DFT results

MgZrCo4 [F-43m] was studied in r2SCAN, where its atomic volume equals 13.5 Å³ per atom.
HfSnS4 [P-3m1] (+0.5% (0001) biaxial strain) was studied in PET-OMAD-S+D3(BJ) (machine-learned potential), where its atomic volume equals 20.8 Å³ per atom.
Within HSE06+D3, Se5S3 [P1] (under 2 GPa) is found to have a theoretical band gap Eg of 2.26 eV.
Sc2SeO [R-3m] was studied in PBEsol, where its D(E) averaged from about 0.4 eV below to about 0.4 eV above EF equals 0.323 states/eV per atom and its highest Γ-point phonon frequency of the simulation cell equals 387.6 cm-1.
Within r2SCAN, ordered AlP0.2As0.8 [I-4m2] is found to have an atomic volume of 22.4 Å³ per atom.
L12 Mn3Ge [Pm-3m] (+2% (001) biaxial strain) was studied in PBEsol+DMFT, where its highest long-lived on-site d-electron moment in the paramagnetic (PM) phase equals 3.029 μB and its largest instantaneous d-shell moment m_inst equals 3.329 μB.
Within PBEsol, Ti6Al3C2N [Cm] (+2.4% biaxial strain in the (010) plane, other dimensions held) is found to have a lowest ω_opt(Γ) (< 0 if imaginary) of 151.6 cm-1.
Within LAK, TiPd2 [I4/mmm] (+3% uniaxial strain along [100]) is found to have a D(E) averaged from about 0.2 eV below to about 0.2 eV above EF of 0.518 states/eV per atom, an average vF of 3.640 10⁵ m/s and a uniaxial stress (+ tensile, − compressive) of -0.308 GPa.
ordered PtSe1.5Te0.5 [P3m1] was studied in HISS, where its theoretical band gap Eg equals 0.00 eV.
MgCdTe2 [P-4m2] (+3% biaxial strain in the (001) plane, other dimensions held) was studied in HSE06, where its theoretical band gap Eg equals 2.04 eV.
GeSi5C5Sn [P3m1] (under 10 GPa) was studied in BLYP, where its atomic volume equals 12.5 Å³ per atom.
Within mBEEF, W2P3 [P-6m2] is found to have a D(E) averaged from about 0.2 eV below to about 0.2 eV above EF of 0.222 states/eV per atom.